DFT results

* BiGaO3 [Pcca]: an optimally tuned hybrid (PBE-based) tuned SR EXX fraction 22.8 %, position variance ⟨r²⟩ − ⟨r⟩² of the tuning Wannier function 1.05 Å²
* CuZn<sub>2</sub>AlS<sub>4</sub> [I-42m]: an optimally tuned hybrid (PBE-based) tuned SR EXX fraction 27.4 %, position variance ⟨r²⟩ − ⟨r⟩² of the tuning Wannier function 0.67 Å²
* Sr<sub>2</sub>CaMoO<sub>6</sub> [P2<sub>1</sub>/c]: an optimally tuned hybrid (PBE-based) tuned SR EXX fraction 21.1 %, position variance ⟨r²⟩ − ⟨r⟩² of the tuning Wannier function 1.30 Å²
* keutschite (AgCu<sub>2</sub>AsS<sub>4</sub>): an optimally tuned hybrid (PBE-based) tuned SR EXX fraction 24.8 %, position variance ⟨r²⟩ − ⟨r⟩² of the tuning Wannier function 0.78 Å²
* KPbIO<sub>6</sub> [P312]: an optimally tuned hybrid (PBE-based) tuned SR EXX fraction 23.8 %, position variance ⟨r²⟩ − ⟨r⟩² of the tuning Wannier function 2.73 Å²
* sulvanite-type copper vanadium telluride: an optimally tuned hybrid (PBE-based) tuned SR EXX fraction 14.7 %, position variance ⟨r²⟩ − ⟨r⟩² of the tuning Wannier function 3.26 Å²
* Ba<sub>3</sub>Te<sub>2</sub>O<sub>9</sub> [P6<sub>3</sub>/mmc]: an optimally tuned hybrid (PBE-based) tuned SR EXX fraction 26.0 %, position variance ⟨r²⟩ − ⟨r⟩² of the tuning Wannier function 1.89 Å²
* Sc3RhO6 [Ia-3]: an optimally tuned hybrid (PBE-based) tuned SR EXX fraction 18.8 %, position variance ⟨r²⟩ − ⟨r⟩² of the tuning Wannier function 2.86 Å²